CoIr₃Ga₁₂ (space group Amm2) | PBEsol | average nearest-neighbor distance around Co (CN = 8): 2.399 Å
InGaN₂ (space group P3m1), oxygen incorporated on the nitrogen sublattice (site 3 of 6), 1 in 18 | PBEsol | a-axis length: 3.364 Å | lattice parameter c: 16.55 Å | avg. dopant–NN distance (4 neighbors): 2.151 Å | ΔV/V (per-atom volumes): 0.910 %
AlInP₂ (space group Cm) | PBE | formation energy referenced to the P63mc phases of InP and AlP: 3.805 meV per atom
TiO₂ (space group P6₂22) | GW (G0W0 from PBE) | theoretical bandgap energy: 5.64 eV; vs experiment: TiO2 (phase not stated): band gap = 3.0 eV (298 K)